Q: What does r2SCAN+rVV10//rev-vdW-DF2 give for C2H2* → 2 CH* on I-precovered Rh(111) (4.0 I/nm²) (surface cell area 1.01 nm²) (remark: the same calculation in rev-vdW-DF2 missed its lab check on clean surfaces' barriers; only an estimate, as no saddle converged; the slab's lower magnetic state isn't used; the clean surface's value is doubtful)?
A: The transition-state destabilisation relative to the clean surface, both energies referenced to the gas (positive = less stable) is 0.49 eV.